Computed values

K2Sn2O3 in I213, holes / r2SCAN + SOC / thermoelectric power at 600 K and a carrier density of 1e+18 cm⁻³: 415 uV/K / thermoelectric power at 600 K and a carrier density of 1e+19 cm⁻³: 224 uV/K / thermoelectric power at 600 K and a carrier density of 1e+20 cm⁻³: 81 uV/K
Rh8Zn5B4 in No. 65, holes / r2SCAN + SOC (remark: The undoped crystal's own electrons and holes change the coefficient by 10 μV/K or more up to 10²¹ per cm³ at 300 K, up to 10²¹ at 600 K and up to 10²¹ at 900 K, and the second set's often at heavier doping and lower temperature too. Those values hang on the overlap, and on giving electrons and holes the same relaxation time. r2SCAN can close a real gap) / thermoelectric power at 600 K and a carrier density of 1e+18 cm⁻³: 7 uV/K / thermoelectric power at 600 K and a carrier density of 1e+19 cm⁻³: 7 uV/K / thermoelectric power at 600 K and a carrier density of 1e+20 cm⁻³: 7 uV/K / thermoelectric power at 600 K and a carrier density of 1e+21 cm⁻³: 5 uV/K
ZrPN3 in No. 15, electrons as charge carriers / r2SCAN + SOC / thermoelectric power at 600 K and a carrier density of 1e+18 cm⁻³: -670 uV/K / thermoelectric power at 600 K and a carrier density of 1e+19 cm⁻³: -472 uV/K / thermoelectric power at 600 K and a carrier density of 1e+20 cm⁻³: -276 uV/K / thermoelectric power at 600 K and a carrier density of 1e+21 cm⁻³: -93 uV/K
Ga2Te2S in No. 44, holes / HSE06 + SOC / thermoelectric power at 600 K and a carrier density of 1e+18 cm⁻³: 593 uV/K / thermoelectric power at 600 K and a carrier density of 1e+19 cm⁻³: 398 uV/K / thermoelectric power at 600 K and a carrier density of 1e+20 cm⁻³: 226 uV/K / thermoelectric power at 600 K and a carrier density of 1e+21 cm⁻³: 101 uV/K